According to DFT (r2SCAN), the hcp Ru(0001) / 3 atomic planes of O-terminated rutile RuO2(100) / hcp Ru(0001) junction (listed from the bottom up, matched at 12:5:12 surface cells, strained by up to 3%, close-packed rows parallel) (remark: an idealized interface; a layer is distorted or partly rebuilt; a lower structure may exist) has an electrons lost per unit area by the lower Ru (Bader analysis, negative if gained) of 5.2 e/nm², an areal Bader charge density of the RuO2 of -10.2 e/nm² and an upper ruthenium net Bader charge per unit area of 5.0 e/nm².
At the DFT (r2SCAN) level, the hcp Ru(0001) / 11 atomic planes of N-terminated rock-salt TiN(111) / hcp Ru(0001) junction (bottom-up layer order, 9:7:9 surface meshes in the common cell, largest strain 1.6%, in-plane misorientation of close-packed rows 19° between layers 1 and 2 and 19° between layers 2 and 3) (remark: an idealized interface) shows an electrons lost per unit area by the lower Ru (Bader analysis, negative if gained) of 4.6 e/nm², an areal Bader charge density of the TiN of -9.1 e/nm² and an upper ruthenium net Bader charge per unit area of 4.6 e/nm².
At the DFT (r2SCAN) level, the hcp Ru(0001) / C49 HfSi2(001) junction (sequence from the lowest layer up, 17:4 near-coincidence of surface cells, strains within 1.8%, 11° rotation between one crystal's close-packed rows and the next's) (remark: an idealized interface) shows an electrons lost per unit area by the lower Ru (Bader analysis, negative if gained) of -4.1 e/nm² and an upper-HfSi2 net Bader charge per unit area of 4.1 e/nm².
At the DFT (r2SCAN) level, the hcp Ru(0001) / CsCl-type NiAl(110) junction (listed from the bottom up, matched at 11:6 surface cells, strained by up to 1.7%, close-packed rows parallel) (remark: an idealized interface) shows an electrons lost per unit area by the lower Ru (Bader analysis, negative if gained) of -5.0 e/nm² and an upper-NiAl net Bader charge per unit area of 5.0 e/nm².